F-terminated Si(111) with one F per top-layer Si atom, etch step (*Si)SiF3 + Cl(g) → *Si• + SiClF3(g) (Cl• breaking the last Si-Si back bond; once the site has reacted with 2 F2), 1.15 nm² cell / r²SCAN+rVV10 (remark: an adsorbed atom starts beneath the surface) / Si-Cl separation at the saddle point (bond formed in the reaction) 2.82 Å / Si-Si interatomic distance at the saddle point, a bond the reaction breaks 2.41 Å / lower bound on ν‡, the imaginary frequency at the saddle point 181 cm⁻¹
β-phase Si3N4 (0001) surface functionalized with fluorine at 6.0 atoms/nm² and NH at 6.0 groups/nm², etch step (*N)2SiF2 + HCl(g) → (*N)SiClF2 + *NH (HCl breaking the Si-N back bond; once the site has reacted with 1 HF; the site also has a dative bond to *NH2), 1.50 nm² cell / r²SCAN+rVV10 / Si-Cl distance at the transition state (a bond that the reaction forms) 2.55 Å / N-H distance at the transition state (a bond that the reaction forms) 1.56 Å / scissile Cl–H bond length in the transition structure 1.48 Å / scissile Si–N bond length in the transition structure 2.05 Å / ν_imag(TS) (lower bound) 727 cm⁻¹